We ran r2SCAN on Cr2NiTe3 (space group R-3c) and found that its net spin moment is 1.0 μB/atom.
When zinc-blende GaSb is calculated with r2SCAN, the net spin moment is 0.0 μB/atom.
When Ga27As26N (space group P1) is calculated with r2SCAN, the net spin moment is 0.0 μB/atom.
We ran r2SCAN on GeHfO4 (space group I4_1md) and found that its net spin moment is 0.0 μB/atom.
When C24Ca11Th (space group Pm) is calculated with r²SCANh, the net spin moment is 0.0 μB/atom.
When ordered Ba0.5Sr4Ca0.5Si2Se4 (space group Pmn2_1) is calculated with r2SCAN, the net spin moment is 0.0 μB/atom.
When Ge2Ir (space group Cmce) is calculated with r2SCAN, the net spin moment is 0.0 μB/atom.
When Au2In2Sn (space group P63/mmc) is calculated with r2SCAN, the net spin moment is 0.0 μB/atom.
When Al7As16Ga8Tl (space group I-42m) is calculated with HSE06, the net spin moment is 0.0 μB/atom.
When ScTiTaOs4Al (space group P4/mmm) is calculated with PBEsol, the net spin moment is 0.0 μB/atom.
We ran r2SCAN on YZr2O5Cl (space group P21/c) and found that its net spin moment is 0.0 μB/atom.
We ran r2SCAN on Al3HgZn2 (space group P6_3/mmc) and found that its net spin moment is 0.0 μB/atom.
When Ni2Zr5 (space group P6_3/mmc) is calculated with r2SCAN, the net spin moment is 0.0 μB/atom.
When Sc2Zr10Ga4C7I (space group R-3m) is calculated with r2SCAN, the net spin moment is 0.0 μB/atom.
We ran r²SCAN+rVV10 on Ba2BiO (space group I4/mcm) and found that its net spin moment is 0.0 μB/atom.
We ran r2SCAN on Nb3Re2Sn2 (space group I4/mmm) and found that its net spin moment is 0.0 μB/atom.
We ran r2SCAN on Hf4N4Sc (space group I4/m) and found that its net spin moment is 0.0 μB/atom.
When WC-type HfS is calculated with r²SCAN+rVV10, the net spin moment is 0.0 μB/atom.
We ran r²SCAN+rVV10 on ordered ZnIn0.75Ga0.25AsTe (space group P1) and found that its net spin moment is 0.0 μB/atom.
We ran HSE06 on Cs4H6S3Se3Sr (space group R3c) and found that its net spin moment is 0.0 μB/atom.
We ran r²SCANh on Be19Ge20P38Sn3 (space group P2) and found that its net spin moment is 0.0 μB/atom.
When Co32Fe16Si15 (space group Im-3m) is calculated with r2SCAN, the net spin moment is 1.5 μB/atom.
We ran r2SCAN on FNNb (space group P4/mmm) and found that its net spin moment is 0.0 μB/atom.
We ran r2SCAN on L12 Co3Pt and found that its net spin moment is 1.6 μB/atom.
We ran r2SCAN on Ca2Cu4LaO8 (space group P2/c) and found that its net spin moment is 0.0 μB/atom.
When Al5V5O20·H2O (space group P1) is calculated with r2SCAN, the net spin moment is 0.0 μB/atom.
We ran r2SCAN on CuIr2Pt2 (space group P-3m1) and found that its net spin moment is 0.0 μB/atom.
When Mn7Fe5Ge6 (space group Amm2) is calculated with r2SCAN, the net spin moment is 1.8 μB/atom.
We ran r2SCAN on Al4CsRu10Sb2Ti4 (space group I4/mmm) and found that its net spin moment is 0.0 μB/atom.
We ran r²SCAN+rVV10 on Cd28Li3Se32V (space group P-42m) and found that its net spin moment is 0.0 μB/atom.
We ran r²SCAN+rVV10 on As6EuHfIn16Se36 (space group P1) (remark: the magnetic order is undecided) and found that its net spin moment is 0.1 μB/atom.
When CuGa15O48Y16 (space group P-1) is calculated with r²SCANh (remark: the magnetic order is undecided), the net spin moment is 0.0 μB/atom.